Calculated properties

bare RuAl(110), surface Al atom (bonded to 6 Ru and Al, and to 2 F of the adsorbate; 0.2 Å above the adsorbate-free surface's top heavy atom) beside reacted WF6 (split into F4W (on Al and Ru) and 2 × F (on Al and Ru)), coverage 1.00 per nm²; r²SCAN+rVV10 (remark: other products may be lower); shortest bond length Al-Ru 2.55 Å; longest bond length Al-Ru 2.78 Å; bond length Al-Al 2.87 Å; shortest bond length Al-F (to the adsorbate) 1.77 Å; longest bond length Al-F (to the adsorbate) 2.00 Å